First-principles data

ordered K0.5Na1.5HOCl [Pm, no. 6] by r²SCAN -> ε(0) 7.1
MgRh2In [Fm-3m] by TM (remark: doubtful) -> avg. Fermi velocity vF 6.991 10⁵ m/s
Bi2In5PSb2 [R3m, no. 160], lattice fixed to that of Ga5PBi2Sb2 by GGA-PBEsol -> density of states within about 0.2 eV of the Fermi energy 0.073 states/eV per atom
AgGa4AlSe8 [P-42m] by CAM-B3LYP -> theoretical band gap 4.04 eV
magnesium cadmium sulfide (Mg5CdS6) [Cm, no. 8] by HSE06 -> highest phonon frequency at q = 0 for the cell used in the calculation 346.4 cm⁻¹, E_mix (ref. CdS and MgS, both F-43m) -0.170 meV per atom
FSSr [C2/m, no. 12] by WC -> me* 0.82 m_e
intermetallic LaIr [R-3m, no. 166], lattice fixed to that of LaCo by PET-OMat-S (machine-learned potential) -> lowest optical phonon frequency at Γ (imaginary shown as negative) 74.41 cm⁻¹
potassium silver copper telluride (K2AgCuTe2) [P-6m2, no. 187] by PET-MAD-S 1.6+D3(BJ) (machine-learned potential) -> C44 15.32 GPa, Poisson's ratio from the Hill-averaged bulk and shear moduli 0.239, polycrystalline longitudinal elastic wave velocity vl 3.386 km/s, polycrystalline shear wave velocity 1.983 km/s, Debye temperature ΘD from the average sound velocity 212.1 K
AsBiIrLiO6 [R3, no. 146] by MACE-MPA-0 (machine-learned potential) (remark: doubtful: the cell and its end members may not have kept one structure) -> E_mix (ref. LiIrBi2O6 and LiIrAs2O6, both R3) -11.97 meV per atom
gallium indium phosphide (Ga2In5P7) [Imm2, no. 44] by GGA-PBEsol -> me* 0.06 m_e
intermetallic ZrTi2CuCd2 [I4/mmm, no. 139], lattice fixed to that of ZrTi2CuIn2 by HSE06 -> theoretical band gap 0.00 eV
IrNiCu [P3m1], on the lattice of CoNiCu by MACE-MPA-0 (machine-learned potential) (remark: without LO-TO splitting) -> ω_max(Γ) 315 cm⁻¹
hafnium indium tin nitride (Hf4InSnN2) [P-6m2, no. 187] by GGA-PBEsol -> density of states within about 0.2 eV of the Fermi energy 0.372 states/eV per atom, Hill shear modulus 93.66 GPa, Hill Young's modulus EH 235.1 GPa, C11 277.4 GPa, C12 84.70 GPa, C13 112.0 GPa
Mg2Pb4S3Se3 [Cm] by vdW-DF-cx -> theoretical band gap 0.56 eV
intermetallic VIr5 [P4/mmm, no. 123], lattice fixed to that of VPt5 by r²SCAN -> average distance from each atom to its closest neighbor 2.732 Å, mean distance d_avg of the 12 nearest atoms from the Ir site 2.767 Å
CuGe2Sb3 [Cm, no. 8] by HSE06 -> density of states within about 0.4 eV of the Fermi energy 0.104 states/eV per atom
La2NbAsO8 [I-4m2], -1% biaxial strain in the (100) plane by r²SCAN -> lowest optical phonon frequency at Γ (imaginary shown as negative) 68.81 cm⁻¹, mean clamped-ion dielectric constant 3.572, n∞ (orientational average) 1.890
calcium lead telluride (Ca4PbTe5) [I4/mmm, no. 139] by HSE06 -> theoretical band gap 1.72 eV
Y2TiRh3 [P4/mmm] by GGA-PBEsol -> lowest optical phonon frequency at Γ (imaginary shown as negative) 65.87 cm⁻¹, phonon contribution to the basal-plane electrical resistivity at 300 K 32.05 uOhm cm, c-axis ρe-ph at 300 K 28.74 uOhm cm, λe-ph 0.458, electron mean free path (EMFP) at 300 K 5.239 nm
AsBaBrMg [P4/nmm, no. 129], (110) in-plane biaxial strain of +2%, no out-of-plane cell relaxation by GGA-PBEsol -> theoretical band gap 1.20 eV
zirconium molybdenum telluride (ZrMo2Te6) [P-31m, no. 162] by PBEsol+DMFT -> largest long-lived d-shell local moment in the paramagnetic state 0.531 Bohr magnetons, maximum instantaneous local moment of a d shell 1.964 Bohr magnetons, effective mass enhancement 1.320
cesium zinc phosphide (CsZnP) [P-6m2, no. 187] by GGA-PBEsol -> C13 9.90 GPa, C33 63.91 GPa, C44 15.67 GPa, Poisson's ratio from the Hill-averaged bulk and shear moduli 0.233, polycrystalline longitudinal elastic wave velocity vl 3.950 km/s, polycrystalline shear wave velocity 2.332 km/s
Cd2SnO4 [Pbam], +1.2% shear strain between [001] and [010] by r²SCAN -> ΔE vs. the undeformed cell 0.338 meV per atom, shear stress component 0.711 GPa
zirconium molybdenum nitride (Zr5MoN6) [P-6m2, no. 187] by SevenNet-l3i5 (machine-learned potential) -> bulk elastic modulus 272 GPa